the monocation [Fe(C4H4O6)(H2O)4]⁺ in water solution (octahedral, sextet, ligand bound by 1 alcohol O and 1 carboxyl O, protonated at alcohol O and carboxyl O; ligand, in any protonation state: L-tartrate) was studied in B3LYP-D4/C-PCM with no outer waters, where its maximum harmonic frequency ω_max equals 3816 1/cm.

the monocation [Ga(CH3N5)2(OH)2(H2O)2]⁺ in water solution (octahedral, singlet, ligand bound by 2 ring N, protonated at ring N ×2; ligand, in any protonation state: 5-aminotetrazolate) was studied in B3LYP-D4/C-PCM with no outer waters, where its maximum harmonic frequency ω_max equals 3822 1/cm.